First-principles data

Task: estimate the r²SCAN+rVV10 result for a film of hexagonal MoTe₂ (0001) on zinc-blende AgI (111)B.
Answer: ideal work of separation 0.256 J/m^2, shortest film–substrate distance 2.80 Å and potential step due to the interface dipole -1.08 eV

Q: What does DFT-r2SCAN give for ScY₃O₆ (R-3)?
A: The calculated electronic band gap is 5.20 eV.

Task: estimate the DFT-r2SCAN result for a film of NbTi on a-HfO₂ (remark: a learned potential made the glass; this method failed a lab check: effective work function on HfO₂).
Answer: effective work function 3.64 eV

Q: What does r²SCAN+rVV10 give for a film of rhombohedral Bi₂GeTe₄ (0001) on tetragonal PbF₄ (001)?
A: The ideal work of separation is 0.487 J/m^2, the shortest film–substrate distance is 2.68 Å and the potential step due to the interface dipole is -3.59 eV.

Task: estimate the r²SCAN+rVV10 result for YSr₂O₃ (Immm).
Answer: interfacial adhesion work W_adh with Mg(0001) at the r²SCAN+rVV10 level 1.25 J/m^2

Task: estimate the r²SCAN+rVV10 with HSE06 band edges result for the orthorhombic Rb₂S₃ (010)/cubic PrN (100) heterointerface (remark: 4f levels left out).
Answer: VBM of the film relative to the substrate -1.73 eV and CBM of the film relative to the substrate 0.250 eV

Task: estimate the r²SCAN+rVV10 with HSE06 band edges result for I4/mmm Na4OI2(001) on Fd-3m Si(110), fit 2.
Answer: VBM of the film relative to the substrate -0.578 eV and CBM of the film relative to the substrate 2.03 eV

Task: estimate the r²SCAN+rVV10 result for a film of cubic SnTe (100) on cubic PbF₂ (110).
Answer: ideal work of separation 0.315 J/m^2, shortest film–substrate distance 2.23 Å and potential step due to the interface dipole 0.816 eV

Q: What does r²SCAN+rVV10 with HSE06 band edges give for the orthorhombic ScAlN₂ (010) [wurtzite (10-10)]/cubic SiC₂N₄ (110) heterointerface, coincidence cell 2?
A: The VBM of the film relative to the substrate is 1.08 eV and the CBM of the film relative to the substrate is -0.277 eV.

Q: What does r²SCAN+rVV10 with HSE06 band edges give for the cubic PrN (100)/cubic CdSe (110) heterointerface (remark: 4f levels left out)?
A: The VBM of the film relative to the substrate is 0.944 eV and the CBM of the film relative to the substrate is -0.0278 eV.

Task: estimate the r²SCAN+rVV10 with HSE06 band edges result for the cubic CdF₂ (110)/cubic Si (110) heterointerface, coincidence cell 4.
Answer: VBM of the film relative to the substrate -4.70 eV and CBM of the film relative to the substrate -0.589 eV
Measurements on the interface of Si with CdF2 find a conduction band offset of 0.6 eV (Si's edge is the higher, film, across a thin CaF2 layer on Si(111), XPS).

Q: What does r²SCAN+rVV10 with HSE06 band edges give for the Au (111)/BaO-terminated BaSnO₃ (001) interface?
A: The n-type SBH is 1.06 eV.

Task: estimate the r²SCAN+rVV10 result for a film of NaCl-type TbAs (100) on L12 Ni₃Si (111).
Answer: ideal work of separation 2.25 J/m^2, shortest film–substrate distance 2.36 Å and ΔΦ (film relative to the substrate) -1.20 eV

Task: estimate the r²SCAN+rVV10 result for monolayer MgI₂ stacked on monolayer MoSeTe.
Answer: E_bind 12.1 meV Å⁻², interlayer spacing 3.90 Å and interface dipole barrier -0.0853 eV

Q: What does r²SCAN+rVV10 give for a film of tetragonal Bi₂O₂Se (103) on cubic InP (110)?
A: The ideal work of separation is 0.893 J/m^2, the shortest film–substrate distance is 2.16 Å and the potential step due to the interface dipole is -0.308 eV.

Task: estimate the r²SCAN+rVV10 result for I4/mmm Sr3Ti2O7(001) on Fd-3m Si(110), fit 3.
Answer: ideal work of separation 1.11 J/m^2, shortest film–substrate distance 1.69 Å and potential step due to the interface dipole -3.85 eV

Task: estimate the r²SCAN+rVV10 result for a film of orthorhombic AlGaN₂ (010) [wurtzite (10-10)] on orthorhombic CaH₂ (001).
Answer: ideal work of separation 1.80 J/m^2, shortest film–substrate distance 1.63 Å and potential step due to the interface dipole 1.06 eV

Q: What does HSE06+SOC give for the Si₁₋ₓGeₓ (x = 0.90625)/Hg₀.₃₁₂₅Zn₀.₆₈₇₅S₀.₀₆₂₅Se₀.₉₃₇₅ heterojunction on Ge(110) (remark: this method failed a lab check: barrier for electrons)?
A: The CBM of the second layer relative to the first layer is -0.431 eV.

Q: What does r²SCAN+rVV10 give for Im-3m Li(110) on R-3m LiPb(01-12)?
A: The ideal work of separation is 1.31 J/m^2, the shortest film–substrate distance is 2.86 Å and the ΔΦ (film relative to the substrate) is -0.585 eV.

Q: What does DFT-r2SCAN give for Ni₁₆Sc₆Ge₇ (Fm-3m) (remark: the magnetic order is undecided)?
A: The largest local moment is 0.04 Bohr magnetons, the magnetisation μ0M is 0.03 T, the absolute value of the spin polarization at EF is 1 % and the ferromagnetic stabilization energy relative to the lowest competing magnetic order is 3 meV per magnetic atom.

Task: estimate the r²SCAN+rVV10 result for a film of tetragonal Zr₉S₂ (001) on cubic HoTl (100).
Answer: ideal work of separation 2.86 J/m^2, shortest film–substrate distance 2.95 Å and ΔΦ (film relative to the substrate) 0.235 eV

Q: What does HSE06+SOC give for In0.3125Ga0.6875As/In0.1875Ga0.8125As on In0.3125Ga0.6875As(001)?
A: The CBM of the second layer relative to the first layer is 0.0911 eV, the VBM of the first layer relative to the second layer is -0.0196 eV, the calculated band gap Eg of the first layer is 0.793 eV and the calculated band gap Eg of the second layer is 0.865 eV.

Task: estimate the r²SCAN+rVV10 with HSE06 band edges result for the trigonal Cs₂PtC₂ (10-10)/bixbyite Gd₂O₃ (110) heterointerface (remark: 4f levels left out).
Answer: VBM of the film relative to the substrate 2.51 eV and CBM of the film relative to the substrate -1.37 eV

Task: estimate the HSE06 with r²SCAN's spin-orbit shift result for monolayer ZrNCl stacked on monolayer HfNBr.
Answer: calculated band gap Eg of the bottom layer 2.97 eV and calculated band gap Eg of the top layer 2.88 eV